DFT results

a-InGaZnO<sub>4</sub>, O atom (bonded to 2 In and 1 Zn; 2.78 Å from the defect) at interstitial H (charge -1; as H on metal; nearest metals Ga at 1.6 Å, Ga at 2.1 Å, Zn at 3.3 Å, In at 3.3 Å and Ga at 3.3 Å) by HSE06 on r2SCAN geometries (remark: such values missed their lab check; a learned potential made the glass; usually not the lowest form at this charge) => C_Q (e²qQ/h) of ¹⁷O 3.81 MHz
amorphous In-Ga-Zn oxide (In:Ga:Zn = 4:2:3), O atom (bonded to 1 Ga and 3 Zn at 1.89 to 2.03 Å), defect-free, quenched sample 2 by HSE06 on r2SCAN geometries (remark: such values missed their lab check; a learned potential made the glass) => C_Q (e²qQ/h) of ¹⁷O -1.87 MHz
a-In–Ga–Zn–O with cation ratio In:Ga:Zn = 2:1:1, O atom (bonded to 2 In and 1 Ga; 2.16 Å from the defect) at interstitial H (charge +1; as a hydroxyl; nearest metals Zn at 2.6 Å, In at 2.6 Å, In at 2.6 Å, Zn at 3.0 Å and Ga at 3.0 Å) by r2SCAN meta-GGA (remark: such values missed their lab check; a learned potential made the glass) => C_Q (e²qQ/h) of ¹⁷O 4.34 MHz, η<sub>Q</sub> 0.87
amorphous In-Ga-Zn oxide (In:Ga:Zn = 1:3:2), O atom (bonded to 2 Ga and 1 Zn; 2.76 Å from the defect) at an O vacancy (charge +2; the missing O was bonded to 1 In and 2 Ga; nearest metals Ga at 2.3 Å, In at 2.3 Å, Ga at 2.8 Å, Ga at 3.2 Å and Ga at 3.2 Å) by LAK on r2SCAN geometries (remark: such values missed their lab check; a learned potential made the glass) => C_Q (e²qQ/h) of ¹⁷O 5.70 MHz
a-In–Ga–Zn–O with cation ratio In:Ga:Zn = 1:3:6, O atom (of a hydroxyl; neighbours Zn at 1.98 Å (which has 4 O), In at 2.13 Å (5 O); H at 0.970 Å; 0.97 Å from the defect) at an O vacancy holding two H (charge +2; as one H on metal and a hydroxyl; the missing O was bonded to 1 Ga and 3 Zn; nearest metals Ga at 1.8 Å, Zn at 2.1 Å, Zn at 2.3 Å, Zn at 2.8 Å and Zn at 3.3 Å) by HSE06 on r2SCAN geometries (remark: such values missed their lab check; a learned potential made the glass; the structure isn't a minimum in HSE06; the sign means little, as η is near 1) => C_Q (e²qQ/h) of ¹⁷O 7.56 MHz, η<sub>Q</sub> 0.87
a-Ga<sub>2</sub>O<sub>3</sub>, O atom (bonded to 3 Ga; 3.29 Å from the defect) at interstitial H (charge -1; as H on metal; nearest metals Ga at 1.5 Å, Ga at 3.0 Å, Ga at 3.1 Å, Ga at 3.1 Å and Ga at 3.2 Å) by HSE06 on r2SCAN geometries (remark: such values missed their lab check; a learned potential made the glass; usually not the lowest form at this charge) => C_Q (e²qQ/h) of ¹⁷O 5.99 MHz
a-In–Ga–Zn–O with cation ratio In:Ga:Zn = 10:1:1, O atom (bonded to 3 In and 1 Zn at 2.02 to 2.19 Å), quenched sample no. 4, free of defects by r2SCAN with semicore states (remark: such values missed their lab check; a learned potential made the glass) => C_Q (e²qQ/h) of ¹⁷O -2.46 MHz
amorphous Ga-Zn-O with Ga:Zn = 1:5, O atom (bonded to 4 Zn; 3.08 Å from the defect) at interstitial H (charge +1; as a hydroxyl; nearest metals Zn at 2.4 Å, Zn at 2.5 Å, Zn at 2.5 Å, Zn at 2.6 Å and Zn at 2.6 Å) by HSE06 on r2SCAN geometries (remark: such values missed their lab check; a learned potential made the glass) => C_Q (e²qQ/h) of ¹⁷O 1.97 MHz